1. ScBi3O4Se2 (space group Amm2): r²SCAN (remark: doubtful: it includes the strain energy of another functional's geometry) energy of mixing from Bi2O2Se and Sc2O2Se in the I4/mmm structure 27.88 meV/atom